At the r2SCAN+rVV10 and r2SCAN level, BaBS₃ [P1] shows a frequency of the strongest IR mode of 951 cm^-1, an integrated IR intensity (strongest peak) of 652 km/mol, a sum of infrared (IR) band intensities of 1739 km/mol and a highest polar longitudinal optical phonon frequency of 980 cm^-1.